{"compound": "HfPdZn4", "space_group": "P4/mmm", "system": "neutral Pd-on-Zn antisite (8-fold site), 24-atom cell", "method": "DFT-r2SCAN", "DOS within ~0.4 eV of E_F [states/eV per atom]": 0.441}
{"compound": "Sr2Pt3AuSi4", "space_group": "P-4m2", "system": "lithium replacing gold, 1 of 4 replaced", "method": "r²SCAN+rVV10", "DOS within ~0.4 eV of E_F [states/eV per atom]": 0.402}